First-principles data

| compound | space group | system | method | remark | result |
|---|---|---|---|---|---|
| Pb₄SnSeTe₄ | #166 | - | DFT-HSE06 | - | computed smallest direct gap 0.861 eV |
| Ca₂SnO₄ | #55 | substitutional In impurity at the Ca site, sublattice concentration 1/8 | DFT-r2SCAN | - | substitution energy 5.0 eV |
| Cs2ZrBr5I | I4mm | Ba substituting for Cs, 1 in 8 | r²SCAN+D3(BJ)-ATM | - | substitution energy -0.5 eV |
| TeSeF | #2 | ultrathin sheet, 1 layer thick | DFT (LDA) | doubtful: it includes the strain energy of another functional's geometry | formation energy -0.8 eV/atom |
| CsRbSr₂Cl₆ | #65 | - | DFT-r2SCAN | doubtful: the cell and its end members may not have kept one structure | energy of mixing from CsSrCl3 and RbSrCl3 in the P4/mbm structure 1.798 meV/atom |
| WPt2Ni | I4/mmm | (100) surface, 9.5 Å film | rev-vdW-DF2 | - | density of states within about 0.2 eV of the Fermi level 0.749 states/eV per atom |
| K3H2F | Immm | (100) surface, 9.7 Å film | DFT-HSE06 | - | distance between the film's outermost nuclei 7.722 Å; shortest distance between two atoms 2.537 Å |
| CaHg2 | P6/mmm | - | PET-OMat-S (machine-learned potential) | - | volume 27 Å³/atom |
| TaCoNiSi3 | R3m | (11-20) surface, 5.8 Å film | DFT-r2SCAN | - | mean distance to the nearest neighbour 2.285 Å; distance between the film's outermost nuclei 4.022 Å; shortest distance between two atoms 2.242 Å |
| ZrTi₂V₂N₅ | #139 | (0 0 1) surface plane, t_film = 10.6 Å | optB88-vdW | - | work function 3.4 eV |
| BaPt₃ | #166 | (101̄0) surface plane, t_film = 3.9 Å | DFT (LDA) | - | density of states within about 0.2 eV of the Fermi level 0.787 states/eV per atom |
| In₆GaAs₂Sb₅ | #160 | - | WC | - | computed gap between filled and empty levels 0.000 eV |
| Cs₂MgI₄ | #139 | (1 0 0) surface plane, t_film = 5.8 Å | MACE-MPA-0 (machine-learned potential) | - | surface energy 0.1 J/m2 |
| MgY₂Ni | #123 | neutral Mg antisite on the Ni site, periodic cell with 32 atoms | DFT-PBEsol | - | density of states within about 0.4 eV of the Fermi level 0.794 states/eV per atom |
| InGaSTe | #164 | ultrathin sheet, 1 layer thick | DFT (LDA) | doubtful | work function 5.2 eV |
| SrSiS3 | Pm-3m | - | DFT-r2SCAN | - | volume 20 Å³/atom |